Calculated properties

DFT (r2SCAN) run on intermetallic LaYAgAl [P4mm, tetragonal] finished: density of states within about 0.2 eV of the Fermi level = 0.672 states/eV per atom, mean Fermi velocity = 3.453 10⁵ m/s, Drude plasma energy (mean over directions) = 3.457 eV, Drude plasma energy (in the basal plane) = 3.584 eV, Drude plasma energy (along c) = 3.189 eV, resistivity times mean free path, ρλ (mean over directions) = 18.12 10⁻¹⁶ Ω m²
hybrid DFT (HSE06) run on intermetallic WAu₃ [Pmmm, orthorhombic] finished: density of states within about 0.2 eV of the Fermi level = 0.450 states/eV per atom, mean Fermi velocity = 5.352 10⁵ m/s
optB88-vdW run on TaPd2 [I4/mmm] finished: density of states within about 0.2 eV of the Fermi level = 0.520 states/eV per atom, mean Fermi velocity = 4.068 10⁵ m/s
OFR2 run on intermetallic TaW₃Mo₄ [Pmmm, orthorhombic], +1.5% equibiaxial strain in (100), other strain components zero finished: density of states within about 0.2 eV of the Fermi level = 0.534 states/eV per atom
DFT (LDA) run on intermetallic CaZnGa₂Al [I4̄m2, tetragonal], +3% equibiaxial strain in (001), other strain components zero finished: density of states within about 0.2 eV of the Fermi level = 0.253 states/eV per atom
r2SCAN+SOC run on intermetallic MoAl₂Cu [Pmmm, orthorhombic] finished: density of states within about 0.2 eV of the Fermi level = 0.503 states/eV per atom, mean Fermi velocity = 5.385 10⁵ m/s
LDA (VWN) run on barium lanthanum gallium oxide (BaLaGa₂O₆) [Fm3̄m, cubic] finished: density of states within about 0.2 eV of the Fermi level = 0.923 states/eV per atom
r2SCAN+D3(BJ)-ATM+SOC run on GaGe₂Sb [I4̄2d, tetragonal] finished: density of states within about 0.2 eV of the Fermi level = 0.013 states/eV per atom
DFT-PBEsol run on intermetallic CoPt₂Ni [P2/m, monoclinic], (001) plane strained biaxially by +1.2% finished: density of states within about 0.2 eV of the Fermi level = 1.267 states/eV per atom, mean Fermi velocity = 2.958 10⁵ m/s, spin polarisation near the Fermi level = -69.33 %, largest spin moment on one atom = 1.938 μB, energy relative to the unstrained cell = 5.606 meV/atom, mean in-plane stress, positive in tension = 5.562 GPa
hybrid DFT (HSE06) run on lanthanum nickel telluride (La₂NiTe) [R3̄m, rhombohedral], lattice parameters set to La₂PtTe values finished: density of states within about 0.2 eV of the Fermi level = 0.341 states/eV per atom, mean Fermi velocity = 2.495 10⁵ m/s
DFT (r2SCAN) run on MgLaNi2Si2 [P-3m1] finished: density of states within about 0.2 eV of the Fermi level = 0.598 states/eV per atom, Drude plasma energy (mean over directions) = 4.431 eV, Drude plasma energy (in the basal plane) = 4.796 eV, Drude plasma energy (along c) = 3.591 eV, resistivity times mean free path, ρλ (mean over directions) = 11.99 10⁻¹⁶ Ω m², resistivity times mean free path, ρλ (in the basal plane) = 10.25 10⁻¹⁶ Ω m²
LAK run on intermetallic Ag₂Rh₃Zn [P4/mmm, tetragonal] finished: density of states within about 0.2 eV of the Fermi level = 0.958 states/eV per atom, spin polarisation near the Fermi level = -59.35 %, largest spin moment on one atom = 1.108 μB
DFT (LDA) run on intermetallic Zr₆WPt [I4/mmm, tetragonal], 1.5 GPa finished: density of states within about 0.2 eV of the Fermi level = 1.137 states/eV per atom
GAM run on zirconium vanadium carbide (ZrVC) [P2₁/m, monoclinic] finished: density of states within about 0.2 eV of the Fermi level = 0.833 states/eV per atom
DFT-PBEsol run on ordered Sr₂Sb₀.₅As₀.₅ [P4/mmm, tetragonal] finished: density of states within about 0.2 eV of the Fermi level = 0.520 states/eV per atom, shear modulus (Hill average) = 17.10 GPa, Young's modulus (Hill average) = 43.70 GPa, elastic constant C11 = 54.23 GPa, elastic constant C12 = 29.82 GPa, elastic constant C13 = 14.31 GPa
HISS run on intermetallic ZnPbBi₂ [I4̄2d, tetragonal] finished: density of states within about 0.2 eV of the Fermi level = 0.072 states/eV per atom, shear modulus (Hill average) = 18.45 GPa, Young's modulus (Hill average) = 47.90 GPa, elastic constant C11 = 54.50 GPa, elastic constant C12 = 31.79 GPa, elastic constant C13 = 31.38 GPa
DFT (LDA) run on cesium nickel hydride (CsNiH) [Cmcm, orthorhombic], lattice parameters set to FrNiH values finished: density of states within about 0.2 eV of the Fermi level = 0.504 states/eV per atom
rVV10 run on intermetallic Ag₅Sn [R32, rhombohedral], (101̄0) plane strained biaxially by +2.4% finished: density of states within about 0.2 eV of the Fermi level = 0.268 states/eV per atom
DFT-PBEsol run on TaNbCSn [P-3m1], on the lattice of VNbCSn finished: density of states within about 0.2 eV of the Fermi level = 0.386 states/eV per atom
r2SCAN+SOC run on CdZn2WAs4 [I-42m], on the lattice of MgZn2WAs4 finished: density of states within about 0.2 eV of the Fermi level = 0.133 states/eV per atom
hybrid DFT (HSE06) run on ZrCuGe [P-62m] finished: density of states within about 0.2 eV of the Fermi level = 0.434 states/eV per atom
DFT-PBEsol run on intermetallic MgY₂In [Fm3̄m, cubic] finished: density of states within about 0.2 eV of the Fermi level = 0.719 states/eV per atom, mean Fermi velocity = 2.846 10⁵ m/s, shear modulus (Hill average) = 30.74 GPa, Young's modulus (Hill average) = 78.16 GPa, elastic constant C11 = 72.73 GPa, elastic constant C12 = 49.00 GPa
r2SCAN+SOC run on intermetallic Ca₃Au₂ [P3̄m1, trigonal] finished: density of states within about 0.2 eV of the Fermi level = 0.626 states/eV per atom
r2SCAN+rVV10 run on intermetallic CuAg₄Sn [C2/m, monoclinic] finished: density of states within about 0.2 eV of the Fermi level = 0.256 states/eV per atom